Computed values

- Rb2PdBr3I (Amm2, No. 38): r²SCAN computed band gap Eg 1.3 eV
- W3Mo2S5Se5 (Cm, No. 8), neutral point defect V(S) (site 1 of 5), calculated in a cell of 30 atoms: r2SCAN+D3(BJ) avg. 1NN radial relaxation around the defect (+ outward, − inward) -0.019 angstrom, maximum atomic displacement in the host lattice 0.127 angstrom
- Sc3Au2CuZn3 (P-62m, No. 189): r2SCAN+SOC (remark: doubtful: it includes the strain energy of another functional's geometry) ΔHf -0.6 eV/atom
- Co2ZrSi2 (I4/mmm, No. 139), point defect Bi(Zr), 1 in every 5 substituted: rev-vdW-DF2 density of states within about 0.4 eV of the Fermi energy 0.607 states/eV per atom